DFT results

At the r²SCAN level, La<sub>4</sub>MnOSe<sub>6</sub> (space group P6<sub>3</sub>mc, no. 186) shows an avg. on-site spring constant k of La of 114 N/m, an avg. on-site spring constant k of Mn of 56 N/m, an avg. on-site spring constant k of O of 105 N/m and an avg. on-site spring constant k of Se of 83 N/m. According to r²SCAN, Ca<sub>3</sub>N<sub>3</sub>Ta (space group Cmcm, no. 63) has an avg. on-site spring constant k of Ca of 111 N/m, an avg. on-site spring constant k of Ta of 497 N/m and an avg. on-site spring constant k of N of 188 N/m. According to r2SCAN+U, Ba<sub>3</sub>HfMn<sub>2</sub>O<sub>9</sub> (space group P6<sub>3</sub>/mmc, no. 194) has an avg. on-site spring constant k of Ba of 110 N/m, an avg. on-site spring constant k of Mn of 436 N/m, an avg. on-site spring constant k of Hf of 354 N/m and an avg. on-site spring constant k of O of 183 N/m. At the r2SCAN+rVV10 level, BrGdO (space group P4/nmm, no. 129) shows an avg. on-site spring constant k of Gd of 212 N/m, an avg. on-site spring constant k of O of 190 N/m and an avg. on-site spring constant k of Br of 53 N/m. At the r2SCAN+rVV10 level, ScPSe4 (space group C2/m) shows an avg. on-site spring constant k of Sc of 130 N/m, an avg. on-site spring constant k of P of 271 N/m and an avg. on-site spring constant k of Se of 124 N/m. According to r²SCAN, GdO<sub>2</sub>Rb (space group R-3m, no. 166) has an avg. on-site spring constant k of Rb of 50 N/m, an avg. on-site spring constant k of Gd of 210 N/m and an avg. on-site spring constant k of O of 113 N/m. According to r²SCAN, O<sub>4</sub>SSr (space group P2<sub>1</sub>/c, no. 14) has an avg. on-site spring constant k of Sr of 103 N/m, an avg. on-site spring constant k of S of 1249 N/m and an avg. on-site spring constant k of O of 360 N/m. At the r2SCAN+rVV10 level, Au2SnF8 (space group P-1) shows an avg. on-site spring constant k of Au of 397 N/m, an avg. on-site spring constant k of Sn of 525 N/m and an avg. on-site spring constant k of F of 149 N/m. According to r2SCAN+U, O3-CrNaO<sub>2</sub> (space group R-3m, no. 166) has an avg. on-site spring constant k of Na of 83 N/m, an avg. on-site spring constant k of Cr of 357 N/m and an avg. on-site spring constant k of O of 214 N/m. At the r²SCAN level, wolframite-type MgO<sub>4</sub>W (space group P2/c, no. 13) shows an avg. on-site spring constant k of Mg of 143 N/m, an avg. on-site spring constant k of W of 776 N/m and an avg. on-site spring constant k of O of 273 N/m. At the r²SCAN level, anticotunnite Li<sub>2</sub>S shows an avg. on-site spring constant k of Li of 47 N/m and an avg. on-site spring constant k of S of 93 N/m. According to r²SCAN, Nb5N6 (space group P63/mcm) has an avg. on-site spring constant k of Nb of 318 N/m and an avg. on-site spring constant k of N of 242 N/m. At the r²SCAN level, SmAg2In (space group Fm-3m) shows an avg. on-site spring constant k of Sm of 113 N/m, an avg. on-site spring constant k of Ag of 49 N/m and an avg. on-site spring constant k of In of 67 N/m. According to r²SCAN, RbGd2CuS4 (space group Cmcm) has an avg. on-site spring constant k of Rb of 41 N/m, an avg. on-site spring constant k of Gd of 127 N/m, an avg. on-site spring constant k of Cu of 61 N/m and an avg. on-site spring constant k of S of 107 N/m. At the r²SCAN level, BrCGd<sub>2</sub> (space group P6<sub>3</sub>/mmc, no. 194) shows an avg. on-site spring constant k of Gd of 137 N/m, an avg. on-site spring constant k of C of 101 N/m and an avg. on-site spring constant k of Br of 60 N/m. At the r²SCAN level, Ir<sub>3</sub>Nb (space group Pm-3m, no. 221) shows an avg. on-site spring constant k of Nb of 198 N/m and an avg. on-site spring constant k of Ir of 247 N/m. According to r²SCAN, ZnPtF6 (space group P-31c) has an avg. on-site spring constant k of Zn of 163 N/m, an avg. on-site spring constant k of Pt of 827 N/m and an avg. on-site spring constant k of F of 162 N/m. According to r²SCAN, perovskite O<sub>3</sub>RuY has an avg. on-site spring constant k of Y of 197 N/m, an avg. on-site spring constant k of Ru of 419 N/m and an avg. on-site spring constant k of O of 202 N/m. At the r2SCAN+U+rVV10 level, Br<sub>3</sub>Cl<sub>4</sub>CsW<sub>3</sub> (space group P-31c, no. 163) shows an avg. on-site spring constant k of Cs of 20 N/m, an avg. on-site spring constant k of W of 447 N/m, an avg. on-site spring constant k of Br of 65 N/m and an avg. on-site spring constant k of Cl of 105 N/m. According to r²SCAN, Mo<sub>2</sub>O<sub>9</sub>Zn<sub>3</sub> (space group P2<sub>1</sub>/m, no. 11) has an avg. on-site spring constant k of Zn of 158 N/m, an avg. on-site spring constant k of Mo of 976 N/m and an avg. on-site spring constant k of O of 256 N/m. At the r²SCAN level, InGa2N3 (space group Cc) shows an avg. on-site spring constant k of In of 262 N/m, an avg. on-site spring constant k of Ga of 280 N/m and an avg. on-site spring constant k of N of 276 N/m. According to r2SCAN+rVV10, Cl<sub>6</sub>CuOs (space group C2/m, no. 12) has an avg. on-site spring constant k of Cu of 127 N/m, an avg. on-site spring constant k of Os of 324 N/m and an avg. on-site spring constant k of Cl of 103 N/m. At the r²SCAN level, BaSrSi (space group Pnma) shows an avg. on-site spring constant k of Ba of 40 N/m, an avg. on-site spring constant k of Sr of 60 N/m and an avg. on-site spring constant k of Si of 54 N/m. At the r2SCAN+rVV10 level, AgAsIn<sub>2</sub>Se<sub>2</sub> (space group I-4m2, no. 119) shows an avg. on-site spring constant k of Ag of 50 N/m, an avg. on-site spring constant k of In of 131 N/m, an avg. on-site spring constant k of As of 160 N/m and an avg. on-site spring constant k of Se of 115 N/m. According to r2SCAN+U, CuFeO<sub>7</sub>V<sub>2</sub> (space group C2, no. 5) has an avg. on-site spring constant k of Cu of 64 N/m, an avg. on-site spring constant k of Fe of 208 N/m, an avg. on-site spring constant k of V of 678 N/m and an avg. on-site spring constant k of O of 223 N/m. According to r²SCAN, La<sub>4</sub>N<sub>2</sub>S<sub>3</sub> (space group Pnnm, no. 58) has an avg. on-site spring constant k of La of 157 N/m, an avg. on-site spring constant k of N of 133 N/m and an avg. on-site spring constant k of S of 87 N/m. At the r²SCAN level, C15 Ni<sub>2</sub>Pr shows an avg. on-site spring constant k of Pr of 107 N/m and an avg. on-site spring constant k of Ni of 86 N/m. At the r²SCAN level, Cl<sub>2</sub>O<sub>3</sub>SiSr<sub>2</sub> (space group I4/m, no. 87) shows an avg. on-site spring constant k of Sr of 98 N/m, an avg. on-site spring constant k of Si of 740 N/m, an avg. on-site spring constant k of O of 306 N/m and an avg. on-site spring constant k of Cl of 51 N/m. According to r²SCAN, FGe<sub>4</sub>Na<sub>5</sub>O<sub>16</sub>Pr<sub>4</sub> (space group I-4, no. 82) has an avg. on-site spring constant k of Na of 36 N/m, an avg. on-site spring constant k of Pr of 235 N/m, an avg. on-site spring constant k of Ge of 602 N/m, an avg. on-site spring constant k of O of 217 N/m and an avg. on-site spring constant k of F of 70 N/m. At the r2SCAN+rVV10 level, Cl<sub>6</sub>Cs<sub>2</sub>Re (space group Fm-3m, no. 225) shows an avg. on-site spring constant k of Cs of 31 N/m, an avg. on-site spring constant k of Re of 321 N/m and an avg. on-site spring constant k of Cl of 85 N/m. At the r²SCAN level, CaCu5-type Cu<sub>5</sub>Sr shows an avg. on-site spring constant k of Sr of 85 N/m and an avg. on-site spring constant k of Cu of 88 N/m. According to r²SCAN, As<sub>2</sub>LaRu<sub>2</sub> (space group I4/mmm, no. 139) has an avg. on-site spring constant k of La of 68 N/m, an avg. on-site spring constant k of Ru of 213 N/m and an avg. on-site spring constant k of As of 186 N/m.